At the mTASK level, orthorhombic Mn₃Sn₂ (Pnma) (biaxial ε∥ = -1.5%, (001) plane) shows a net magnetic moment μ of 2.10 μB/atom.
According to DFT-HSE06, Ba2MnWO6 (Fm-3m) (at 10 GPa) has a net magnetic moment μ of 0.50 μB/atom.
At the HSE03 level, tetragonal Mg₆FeS₆O₂ (I4/mmm) shows a net magnetic moment μ of 0.13 μB/atom.
At the B1WC level, FeOCl (P2/c) shows a net magnetic moment μ of 0.00 μB/atom.
According to DFT-HSE06, monoclinic Co₃CuNi₄ (Cm) has a net magnetic moment μ of 1.15 μB/atom.
According to HSE03, orthorhombic CoFe₅ (Amm2) (using the CoNi₅ cell parameters) has a net magnetic moment μ of 2.68 μB/atom.
According to BLYP+SOC, trigonal V₂MoO₆ (P3̄1m) has a net magnetic moment μ of 0.44 μB/atom.
At the HSE12 level, rhombohedral Ca₂OsBiO₆ (R3̄) (-3% (0001) biaxial strain, out-of-plane dimension fixed) shows a net magnetic moment μ of 0.30 μB/atom.
At the DFT-r2SCAN level, RuFeNi4 (Pmmm) shows a net magnetic moment μ of 0.88 μB/atom.
According to DFT-PBEsol, rhombohedral MgZnPbMnO₆ (R3) has a net magnetic moment μ of 0.30 μB/atom.
At the SCAN level, orthorhombic Fe₇Pt (Cmmm) shows a net magnetic moment μ of 2.35 μB/atom.
At the DFT-r2SCAN level, tetragonal AlCrRh₄Ga₂ (P4/mmm) (pressure: 3 GPa) shows a net magnetic moment μ of 0.00 μB/atom.
At the HSE06+D3(BJ) level, triclinic C₃₂H₂₂CuN₈O₄S₄ (P1) (pressure: 4 GPa) (remark: doubtful: the cell isn't fully relaxed) shows a net magnetic moment μ of 0.01 μB/atom.
At the DFT-r2SCAN level, HfVO4 (P-421m) (on the lattice of HfNbO4) shows a net magnetic moment μ of 0.17 μB/atom.
At the DFT-r2SCAN level, orthorhombic NiGe₃S₄ (Pmmm) shows a net magnetic moment μ of 0.21 μB/atom.
According to DFT-r2SCAN, monoclinic LaY₂Co₄Ga₂ (C2/m) (uniaxial strain ε = +0.75% along [001]) has a net magnetic moment μ of 0.57 μB/atom.
According to TASK, trigonal IrPt₄Ag₃ (P3m1) has a net magnetic moment μ of 0.26 μB/atom.
According to DFT-PBEsol, FePtNi4 (C2/m) has a net magnetic moment μ of 0.94 μB/atom.
At the DFT-PBEsol level, monoclinic KGeVCl₆ (C2) (udud magnetic order) shows a net magnetic moment μ of 0.00 μB/atom.
According to DFT-HSE06, orthorhombic Pt₃CuNi₄ (Pmm2) has a net magnetic moment μ of 0.61 μB/atom.
At the DFT-r2SCAN level, tetragonal Ca₂FeO₃Cl (P4/nmm) (+2% (001) biaxial strain, out-of-plane dimension fixed) shows a net magnetic moment μ of 0.70 μB/atom.
According to DFT-PBEsol, tetragonal MnFe₂PtPd₂ (P4mm) (using the MnFe₂PtNi₂ cell parameters) has a net magnetic moment μ of 0.00 μB/atom.
At the DFT-r2SCAN level, monoclinic FeMnPtPd₂Ni₃ (Pm) (pressure: 1.5 GPa) shows a net magnetic moment μ of 1.25 μB/atom.
At the DFT (LDA) level, MgMnF6 (Fm-3m) (spins up-up-down-down) shows a net magnetic moment μ of 0.00 μB/atom.
At the DFT-r2SCAN level, MgMnSi (P4/nmm) shows a net magnetic moment μ of 0.82 μB/atom.
At the DFT-HSE06 level, orthorhombic Mn₂SeTe (Pmmn) (remark: not the ground state) shows a net magnetic moment μ of 2.50 μB/atom.
At the DFT-HSE06 level, orthorhombic PbRuO₃ (Pnma) (pressure: 6 GPa) shows a net magnetic moment μ of 0.40 μB/atom.
At the WC level, tetragonal MgCr₂Pd₉ (I4/mmm) (remark: not the ground state) shows a net magnetic moment μ of 0.44 μB/atom.
At the DFT-r2SCAN level, Co2Pd6Ni (Fmmm) (-1.5% biaxial strain in the (001) plane) shows a net magnetic moment μ of 0.77 μB/atom.
According to DFT-PBEsol, trigonal Cr₂PdS₆ (P3̄1m) (pressure: 2 GPa) has a net magnetic moment μ of 0.49 μB/atom.
At the sX-LDA level, rhombohedral HNiOF (R3m) (parallel spins) shows a net magnetic moment μ of 0.50 μB/atom.
According to PBEsol+SOC, orthorhombic CoPtCuAl₃ (Pmm2) has a net magnetic moment μ of 0.23 μB/atom.